First-principles data

When ZnCdSe$_{2}$ [P4mm] is calculated with rev-vdW-DF2, the DOS within ~0.2 eV of E$_{F}$ is 0.410 states/eV per atom and the average electron speed at the Fermi level is 4.437 10⁵ m/s.